DFT results

W substituting for Hf in HfCoSi (space group Pnma) (1 in 8) was studied in GGA-PBEsol, where its substitution energy E_sub equals 1.17 eV.

Within GGA-PBEsol, Sn at the Ga position (Sn_Ga) in LaZn5Ga2 (space group Immm, no. 71) (1 of 8 replaced) is found to have a substitution energy E_sub of 0.45 eV.

Within PET-OMat-S (machine-learned potential), Cl at the Se position (Cl_Se) (site 2 of 4) in 6R-TaSe2 (1 of 16 replaced) (remark: doubtful: it includes the strain energy of another functional's geometry) is found to have a substitution energy E_sub of -0.74 eV.

Within GGA-PBEsol, Ge at the C position (Ge_C) (site 1 of 8) in NbSi3C4 (space group Pm, no. 6) (1 of 16 replaced) is found to have a substitution energy E_sub of 2.89 eV.

Within r2SCAN+SOC, In at the Ag position (In_Ag) in AgCu6 (space group R-3, no. 148) (1 of 4 replaced) (remark: doubtful: it includes the strain energy of another functional's geometry) is found to have a substitution energy E_sub of -0.32 eV.

Cd at the Mg position (Cd_Mg) (10-fold site) in Mg5YPt (space group Cmcm, no. 63) (1 of 30 replaced) was studied in r²SCAN, where its substitution energy E_sub equals -0.25 eV.

Within r²SCAN, As at the P position (As_P) in Sr2Pd4PSb3 (space group P-4m2, no. 115) (1 of 4 replaced) is found to have a substitution energy E_sub of -0.32 eV.

Within PET-OMat-S+D3(BJ) (machine-learned potential), P at the As position (P_As) (3-fold site) in As2Te3 (space group P-1, no. 2) (1 of 20 replaced) is found to have a substitution energy E_sub of 0.37 eV.